Simulation summary

Calculations on C_i in baddeleyite-type hafnium oxide (charge +1, spin 1/2, about C1 symmetry, nucleus: Hf with 7 O at 2.03 to 2.22 Å, 3.0 Å from the atom with the most spin) with DD-PBE0 on HSE06 geometries yield a net spin on the atom (in its Voronoi cell) of 0.014 electrons.

With r2SCAN ΔSCF, we obtain for a Zn atom (with a share of the trapped electrons; neighbours O at 1.97, 2.01 and 2.14 Å; nearest metal Ga at 2.49 Å; 1.62 Å from the defect) at an O vacancy holding one H (charge -1; as H on metal; the missing O was bonded to 2 Ga and 1 Zn; nearest metals Ga at 1.6 Å, Zn at 1.6 Å, Ga at 1.9 Å, Zn at 3.6 Å and Ga at 3.8 Å) in InGaZnO4 in the amorphous phase (remark: not checked against measurements; a learned potential made the glass; metals trap two of the electrons, and in HSE06 such forms are almost never as stable as charge +1; includes a lasting rearrangement of the glass; without the cell's charged background, about 0.2 eV higher per unit of positive charge) a core-level Zn 2p binding-energy shift (relative to its element's mean in the defect-free film) of 0.02 eV.

With r2SCAN+rVV10, we obtain for a freestanding Hf0.5Zr0.5O2 membrane with (110) faces and 8 cation layers, derived from the monoclinic P21/c polymorph (Hf and Zr occupying alternate planes, +3% equibiaxial strain, adsorbate-free) (remark: not checked against measurements) an in-plane stress along the cell's 5.43 Å edge (of the equally strained bulk crystal, positive if tensile) of 8.34 GPa, an in-plane stress perpendicular to the cell's 5.43 Å edge (of the equally strained bulk crystal, positive if tensile) of 11.37 GPa, an in-plane shear stress magnitude along the cell's 5.43 Å edge (of the equally strained bulk crystal) of 0.28 GPa, a surface stress along the cell's 5.43 Å edge (positive if tensile) of -1.16 N/m, a surface stress perpendicular to the cell's 5.43 Å edge (positive if tensile) of 1.09 N/m and a magnitude of the shear surface stress along the cell's 5.43 Å edge of 0.21 N/m.

Calculations on inward diffusion of O at the Ir(111) surface (1.7 O atoms/nm², from its most stable site on the surface to that up to 2.15 Å deep) with rev-vdW-DF2 yield an overall barrier (without zero-point energy) of 3.04 eV, a zero-point correction to the barrier of 0.01 eV and a rate prefactor (300 °C) of 4.3e+12 s⁻¹.

Calculations on V_Rh on the Al/Rh-terminated (211) surface of CsCl-type RhAl (ideal truncation of the bulk crystal) with PBEsol (remark: not checked against measurements; this ideal face wouldn't be stable in equilibrium) yield an effective formation energy (against the bulk, stoichiometric crystal at 300 °C) of -0.02 eV.

Calculations on bis(ethylcyclopentadienyl)ruthenium adsorbed on a full inhibitor layer of (diethylamino)trimethylsilane (bound by SiMe3(NEt2) + H* → SiC3H9* + C4H11N; 2.8 per nm²), less one molecule per cell, on non-crystalline SiO2 with 4.1 surface OH groups per square nanometer (1.45 nm² periodic slab model) with r2SCAN+rVV10 (remark: not checked against measurements; one patch of a glass that a learned potential made; the slab has a lower form) yield a molecular adsorption energy (negative if bound) of -0.82 eV.

With DD-PBE0 on HSE06 geometries, we obtain for the O_C-O_i associate in 4H-silicon carbide (P6_3mc, No. 186) (4H polytype, charge +1, spin 1/2, on the hexagonal site of C, about Cs symmetry, nucleus: Si with 4 C at 1.88 to 1.90 Å, 3.05 Å from the atom with the most spin, mean of 2 alike) (remark: this charge is never the stable one) a net spin on the atom (in its Voronoi cell) of 0.009 electrons.

Calculations on Ge–O bond breaking by NH3(aq) in the oxide of SiGe modeled as a Ge(OH)3-OSiH3 cluster (3 extra explicit H2O, [etchant] = 1 M, associative pathway) with PBE0-D3(BJ)/SMD//B3LYP-D4 (remark: this method missed its lab check) yield a Gibbs energy of the third intermediate relative to the separated reactants (adduct, 25 °C) of 56.8 kJ/mol and a Gibbs energy of the product complex relative to the separated reactants (25 °C) of 19.4 kJ/mol.

With ωB97M-V/C-PCM//B3LYP-D4, we obtain for wet-chemical oxidation of the Si-H bond in Si(OH)2F-H with an aqueous H2O2 solution (stepwise oxidation mechanism, 3 additional explicit waters, etchant concentration 1 mol/L) (remark: this method missed its lab check) a Gibbs energy barrier at 25 °C (largest rise from the reactants or any minimum reached first) of 105.9 kJ/mol and a log10 of the Eyring rate per bond in s⁻¹ (25 °C, 1 mol/L of etchant) of -5.8.

Calculations on a freestanding (010)-oriented ZrO2 thin film 6 cation layers thick, cut from the ferroelectric orthorhombic Pca2_1 phase (polarization along c, H2O adsorbed on both sides, 3 per side per 27 Å² surface cell) with r2SCAN+rVV10 (remark: not checked against measurements) yield a change from the bulk in the spacing between cation layers 1 and 2 (counted from the surface, mean of both faces) of -1.8 %, a change from the bulk in the spacing between cation layers 2 and 3 (counted from the surface, mean of both faces) of 0.1 % and a change from the bulk in the spacing between cation layers 3 and 4 (counted from the surface, mean of both faces) of -0.5 %.

Calculations on Ir3Si4 (iridium silicide) (Pnma, No. 62) with rev-vdW-DF2 (remark: not checked against measurements) yield a harmonic free energy of formation at 200 °C of -0.613 eV/atom, a harmonic free energy of formation at 300 °C of -0.612 eV/atom and a harmonic free energy of formation at 400 °C of -0.612 eV/atom.

With ωB97M-V/SMD//B3LYP-D4, we obtain for Si–Ge bond cleavage in SiH(GeH3)F-GeH3 (a cluster model of SiGe) by HF2⁻ in aqueous solution (3 extra explicit H2O, [etchant] = 1 M, associative pathway) (remark: this method missed its lab check) a Gibbs energy of the reactant complex relative to the separated reactants (25 °C) of 19.7 kJ/mol, a Gibbs energy of the first intermediate relative to the separated reactants (adduct, 25 °C) of 13.6 kJ/mol, a Gibbs energy of the second intermediate relative to the separated reactants (with the bond broken and a new group on the center, 25 °C) of 39.0 kJ/mol, a Gibbs energy of the third transition state relative to the separated reactants (Si-F forms and H transfer, 25 °C) of 40.9 kJ/mol, a Gibbs energy of the third intermediate relative to the separated reactants (with the bond broken and a new group on the center, 25 °C) of 29.8 kJ/mol and a Gibbs energy of the fourth transition state relative to the separated reactants (2 H transfers, 25 °C) of 30.7 kJ/mol.

Calculations on the gas-phase reaction Cu(dmap)2 + H2O → Cu(OH)(dmap) + Hdmap (dmap: 1-dimethylamino-2-propoxo) with transition-state theory on ωB97M(2)//PBE0-D3(BJ) (remark: not checked against measurements; the saddle lies below the separated products; the barrier from the reactants' complex may be much higher) yield a log10 of the rate per molecule in s⁻¹ under 100 Pa of the co-reactant (200 °C) of -0.6, a log10 of the rate per molecule in s⁻¹ under 100 Pa of the co-reactant (300 °C) of 0.9 and a log10 of the rate per molecule in s⁻¹ under 100 Pa of the co-reactant (400 °C) of 1.1.

Calculations on As on Si's site in β-Si3N4 (P63/m) (charge -2, spin 1/2, about C1 symmetry, nucleus: Si with 4 N at 1.71 to 1.77 Å, 3.11 Å from the atom with the most spin) with DD-PBE0 on HSE06 geometries (remark: this charge is never the stable one) yield a net spin on the atom (in its Voronoi cell) of 0.004 electrons.

Calculations on the dissociation of C2F5Cl⁺ into CF2Cl and CF3⁺ in the gas phase (parent molecule: chloropentafluoroethane) with ωB97M-V//ωB97X-D3(BJ) (remark: not checked against measurements) yield a dissociation energy at 0 K of 1.07 eV.

Calculations on an ordered alloy formed by replacing 1 out of every 16 Ge atoms with Ti in germanium (Fd-3m, No. 227) (electrically neutral F-43m cell of Ge15Ti, tensile test along [111], fully relaxed apart from the imposed strain) with HSE06 on r2SCAN geometries (remark: not checked against measurements; a rough estimate, from a coarse k-mesh; earlier instabilities weren't tested) yield an ideal tensile strength (estimated at r2SCAN's peak strain) of 13.2 GPa.